Calculated properties

Within r²SCAN, Ca2CuN2 (I4/mmm) is found to have a free-carrier plasma energy without interband screening of 1.91 eV, a lowest-energy plasmon of 0.85 eV, an energy width of the transparent range above the plasmon of 0.00 eV, a total solar absorptance of an opaque surface of 72 %, a light transmittance τv of a 10 nm layer of 81 % and a width of the hyperbolic frequency range of 0.29 eV.
NiTiF6 (R-3) was studied in r²SCAN+U, where its E above hull equals 0.0 meV per atom and its mass density equals 3.63 g/cc.
KPr(SeO4)2 (P21/c) was studied in r²SCAN, where its potassium electric field gradient (Vzz) equals 0.93 ×10²¹ V/m², its EFG asymmetry parameter η at the K site equals 0.96, its absolute value of the nuclear quadrupole coupling constant of potassium equals 1.35 MHz and its highest nuclear quadrupole resonance frequency of potassium equals 0.774 MHz.
Li4Co3MnO8 (P-1) was studied in r²SCAN+U, where its me* at 2° from [1−10] equals 1.3 m_0, its effective mass of electrons at an angle of 29° to the crystallographic a axis equals 3.4 m_0 and its electron effective mass at 6° from c* equals 14 m_0.
Within r²SCAN, SrCuScS3 (Cmcm) is found to have an average Bader volume per Sr atom of 18.2 Å3, an average Bader volume per Cu atom of 12.4 Å3, an average Bader volume per Sc atom of 10.1 Å3 and an average Bader volume per S atom of 26.5 Å3.
CaIn5 (Immm) was studied in r²SCAN, where its L* value equals 93, its CIELAB a* (+ red, − green) equals 0.00, its b* equals 0.00 and its chroma in the CIE L*a*b* colour space equals 0.00.
Mg3Pt4Sn (I4/mmm) was studied in r²SCAN, where its 11 component of the elastic stiffness tensor in Voigt notation equals 219 GPa, its 12 component of the elastic stiffness tensor in Voigt notation equals 103 GPa, its 13 component of the elastic stiffness tensor in Voigt notation equals 121 GPa, its 33 component of the elastic stiffness tensor in Voigt notation equals 193 GPa, its 44 component of the elastic stiffness tensor in Voigt notation equals 79.8 GPa and its 66 component of the elastic stiffness tensor in Voigt notation equals 86.0 GPa.
Within r²SCAN, Ca3Y3AgS8 (R-3m) is found to have a calculated minimum direct band gap of 0.62 eV.